Computed values

Task: estimate the r²SCAN result for S incorporated on the Si sublattice in 4H-silicon carbide (Si site with quasi-cubic stacking, spin magnetic moments of 0 μB in the 0 charge state and 1 μB in the -1 charge state, with the 0 state in a metastable atomic configuration) (remark: from an extrapolated curve; such barriers missed their lab check, and real ones can be far lower).
Answer: classical activation energy for electron capture at charge 0, from the CC diagram 0.02 eV, Marcus-theory energy barrier to electron capture, initial charge 0 0.02 eV and Marcus barrier for hole capture in charge state -1 2.02 eV

Q: What does r²SCAN give for the Mg–Sn complex (Mg_Si–Sn_Si) in quartz (silica) (space group P3_221) (total spin moment of 1 μB in the -1 charge state and 0 μB in the -2 charge state, with a metastable structure in the -2 charge state) (remark: such barriers missed their lab check, and real ones can be far lower)?
A: The classical activation energy for electron capture at charge -1, from the CC diagram is 0.84 eV and the Marcus-theory energy barrier to electron capture, initial charge -1 is 1.70 eV.

Task: estimate the HISS result for a C interstitial in 2H-aluminum nitride (total spin moment of 2 μB in the 0 charge state and 1 μB in the -1 charge state, with a metastable structure in the 0 charge state) (remark: the spin is unsure; such barriers missed their lab check, and real ones can be far lower).
Answer: classical activation energy for electron capture at charge 0, from the CC diagram 0.37 eV, Marcus-theory energy barrier to electron capture, initial charge 0 0.35 eV and Marcus barrier for hole capture in charge state -1 1.70 eV

Task: estimate the DD-r²SCAN result for interstitial Mo in monoclinic HfO2 (space group P21/c) (net spin 1 μB at charge +3 and 2 μB at charge +2, in a metastable form at charge +2) (remark: a lower electronic state was found; the host also self-traps holes; such barriers missed their lab check, and real ones can be far lower).
Answer: classical hole-capture energy barrier from the crossing of the configuration-coordinate curves, initial charge +2 2.22 eV and Marcus barrier for hole capture in charge state +2 0.76 eV

Q: What does HISS give for the In–vacancy complex (In_Si–V_Si) in diamond cubic silicon (space group Fd-3m) (total spin moment of 2 μB in the -1 charge state and 1 μB in the -2 charge state) (remark: it has rearranged away from the named sites; the spin is unsure; such barriers missed their lab check, and real ones can be far lower)?
A: The classical activation energy for electron capture at charge -1, from the CC diagram is 0.00 eV and the Marcus-theory energy barrier to electron capture, initial charge -1 is 0.00 eV.

Task: estimate the HSE06 result for Se incorporated on the N sublattice in beta-silicon nitride (space group P6_3/m) (nitrogen site having 3 silicon neighbours, mean distance 1.74 Å, excess of spin-up over spin-down worth 0 μB at charge +1 and 1 μB at charge 0, charge 0 relaxed to a metastable form) (remark: one charge is never the lowest (negative U); from an extrapolated curve; such barriers missed their lab check, and real ones can be far lower).
Answer: classical activation energy for electron capture at charge +1, from the CC diagram 0.00 eV, Marcus-theory energy barrier to electron capture, initial charge +1 0.01 eV and Marcus barrier for hole capture in charge state 0 1.60 eV

Task: estimate the DD-r²SCAN result for the vacancy–vacancy complex (V_O–V_O) in monoclinic InGaZnO4 (IGZO) (space group P2/m) (no cation disorder, O site with first shell of 2 Ga + 2 Zn at mean distance 1.99 Å and O site with first shell of 2 Ga + 2 Zn at mean distance 1.99 Å, net spin moment 1 μB in charge state +1 and 0 μB in charge state 0, charge state +1 being a metastable configuration) (remark: one charge is never the lowest (negative U); such barriers missed their lab check, and real ones can be far lower).
Answer: classical activation energy for electron capture at charge +1, from the CC diagram 0.00 eV, Marcus-theory energy barrier to electron capture, initial charge +1 0.00 eV, classical hole-capture energy barrier from the crossing of the configuration-coordinate curves, initial charge 0 0.94 eV and Marcus barrier for hole capture in charge state 0 0.75 eV

Q: What does DD-r²SCAN give for Y on Si's site in zinc-blende SiGe (space group F-43m) (an ordered alloy, net spin 1 μB at charge 0 and 0 μB at charge -1) (remark: from an extrapolated curve; such barriers missed their lab check, and real ones can be far lower)?
A: The classical hole-capture energy barrier from the crossing of the configuration-coordinate curves, initial charge -1 is 0.09 eV.

Q: What does HISS give for Pd incorporated on the Al sublattice in alpha-aluminum oxide (total spin moment of 1 μB in the -2 charge state and 0 μB in the -3 charge state) (remark: such barriers missed their lab check, and real ones can be far lower)?
A: The classical activation energy for electron capture at charge -2, from the CC diagram is 0.00 eV and the Marcus-theory energy barrier to electron capture, initial charge -2 is 0.01 eV.

Q: What does r²SCAN give for an O vacancy in monoclinic zirconium dioxide (oxygen site having 3 zirconium neighbours, mean distance 2.09 Å, excess of spin-up over spin-down worth 1 μB at charge +1 and 0 μB at charge 0, charge 0 relaxed to a metastable form) (remark: the host also self-traps holes; such barriers missed their lab check, and real ones can be far lower)?
A: The classical hole-capture energy barrier from the crossing of the configuration-coordinate curves, initial charge 0 is 1.92 eV and the Marcus barrier for hole capture in charge state 0 is 2.08 eV.

Task: estimate the r²SCAN result for a vacancy of La in hexagonal La2O3 (space group P-3m1) (net spin 0 μB at charge -1 and 1 μB at charge -2, in a metastable form at charge -2) (remark: one charge is never the lowest (negative U); the carrier changes its orbital on the way; one vibration describes it poorly; from an extrapolated curve; such barriers missed their lab check, and real ones can be far lower).
Answer: classical activation energy for electron capture at charge -1, from the CC diagram 0.02 eV and Marcus-theory energy barrier to electron capture, initial charge -1 0.02 eV

Q: What does HISS give for Al incorporated on the Si sublattice in orthorhombic Si2N2O (disilicon dinitride oxide) (space group Cmc2_1) (total spin moment of 1 μB in the 0 charge state and 0 μB in the -1 charge state) (remark: the carrier changes its orbital on the way; from an extrapolated curve; such barriers missed their lab check, and real ones can be far lower)?
A: The classical hole-capture energy barrier from the crossing of the configuration-coordinate curves, initial charge -1 is 0.00 eV.

Task: estimate the r²SCAN result for Sb on a lattice site in diamond (carbon) (total spin moment of 0 μB in the +1 charge state and 1 μB in the 0 charge state) (remark: one charge would lose its carrier to a band; the carrier changes its orbital on the way; depends on the cell's size; such barriers missed their lab check, and real ones can be far lower).
Answer: classical activation energy for electron capture at charge +1, from the CC diagram 0.01 eV

Task: estimate the r²SCAN result for As incorporated on the N sublattice in wurtzite gallium nitride (space group P6_3mc) (total spin moment of 1 μB in the +1 charge state and 0 μB in the 0 charge state) (remark: such barriers missed their lab check, and real ones can be far lower).
Answer: classical activation energy for electron capture at charge +1, from the CC diagram 1.77 eV and classical hole-capture energy barrier from the crossing of the configuration-coordinate curves, initial charge 0 0.04 eV

Q: What does DD-r²SCAN give for a vacancy of Si in HfSiO4 (space group I41/amd) (net spin 1 μB at charge -1 and 2 μB at charge -2, in a metastable form at charge -2) (remark: one charge is never the lowest (negative U); such barriers missed their lab check, and real ones can be far lower)?
A: The classical activation energy for electron capture at charge -1, from the CC diagram is 0.13 eV and the Marcus-theory energy barrier to electron capture, initial charge -1 is 0.08 eV.

Task: estimate the HISS result for Pd incorporated on the Zn sublattice in wurtzite zinc oxide (total spin moment of 2 μB in the 0 charge state and 1 μB in the -1 charge state) (remark: such barriers missed their lab check, and real ones can be far lower).
Answer: classical activation energy for electron capture at charge 0, from the CC diagram 0.09 eV, Marcus-theory energy barrier to electron capture, initial charge 0 0.09 eV, classical hole-capture energy barrier from the crossing of the configuration-coordinate curves, initial charge -1 0.82 eV and Marcus barrier for hole capture in charge state -1 0.75 eV

Task: estimate the r²SCAN result for interstitial Ga in beta-Ga2O3 (space group C2/m) (net spin 1 μB at charge +2 and 0 μB at charge +1) (remark: one charge is never the lowest (negative U); from an extrapolated curve; such barriers missed their lab check, and real ones can be far lower).
Answer: classical activation energy for electron capture at charge +2, from the CC diagram 0.04 eV and Marcus-theory energy barrier to electron capture, initial charge +2 0.07 eV

Task: estimate the HSE06 result for S incorporated on the O sublattice in cubic indium(III) oxide (total spin moment of 0 μB in the +4 charge state and 1 μB in the +3 charge state, with a metastable structure in the +4 charge state) (remark: the same atoms are lower as another defect; one charge is never the lowest (negative U); one vibration describes it poorly; the host also self-traps holes; such barriers missed their lab check, and real ones can be far lower).
Answer: classical hole-capture energy barrier from the crossing of the configuration-coordinate curves, initial charge +3 0.66 eV

Task: estimate the HISS result for Li incorporated on the In sublattice in zincblende indium phosphide (total spin moment of 0 μB in the 0 charge state and 1 μB in the -1 charge state) (remark: one vibration describes it poorly; such barriers missed their lab check, and real ones can be far lower).
Answer: classical activation energy for electron capture at charge 0, from the CC diagram 0.26 eV